Simulation summary

r²SCAN gives YGa2AlN4 [I-4] a volume of 12.6 Å³/atom.